RPBE predicts that a nanosheet of 1T-CrTe2 (2 layers) has a magnetic moment per atom of 0.83 Bohr magnetons per atom. PBE predicts that FeCo2Ni2Pd3 (space group Pm) has a magnetic moment per atom of 1.10 Bohr magnetons per atom. r2SCAN predicts that MnAu4 (space group I4/m) has a magnetic moment per atom of 0.86 Bohr magnetons per atom. Experimentally, MnAu4 (I4/m) has a saturation moment per atom of 0.83 μB (Ni4Mo type, 0 K, ordered state). PBEsol predicts that ZnNi2O4 spinel has a magnetic moment per atom of 0.29 Bohr magnetons per atom.